With r2SCAN+D3(BJ), we obtain for WNb3S4Se2Te2 (P3m1, no. 156) a ρ of 6.495 g/cm3, a mean nearest-neighbour distance of 2.552 Å, a lattice parameter a of 3.389 Å, a lattice parameter c of 51.59 Å and an avg. NN distance at the Nb site (6 neighbors) of 2.607 Å.

With rSCAN, we obtain for Au3Cu4Si (P4/mmm, no. 123) (under 9 GPa pressure) a density of states within about 0.2 eV of the Fermi energy of 0.273 states/eV per atom.

With r²SCAN, we obtain for Y4CuZnGa2 (R-3m, no. 166) a ρ of 5.805 g/cm3, a mean nearest-neighbour distance of 3.045 Å, a lattice parameter a of 5.015 Å, a lattice parameter c of 24.59 Å and an Y-site bond distance averaged over the first neighbor shell of 3.194 Å.

Calculations on TiSnS2Se2 (Cm, no. 8) (under uniaxial strain of -0.8% in the [010] direction) with HISS yield a density of states within about 0.2 eV of the Fermi energy of 0.071 states/eV per atom.

With SOGGA, we obtain for Ca3Cd2As4 (C2/m, no. 12) a ΔHf of -0.8 eV per atom.

With BEEF-vdW, we obtain for Mn2CoPd9 (P4/mmm, no. 123) a magnetic moment of 1.1 μB per atom.

Calculations on Sn4Ge2S3Te3 (P2/m, no. 10) with HSE06 (remark: doubtful: it includes the strain energy of another functional's geometry) yield a ΔHf of -0.1 eV per atom.

With optB86b-vdW, we obtain for WV2SnS8 (P2/m, no. 10) (remark: doubtful: it includes the strain energy of another functional's geometry) a ΔHf of -0.7 eV per atom.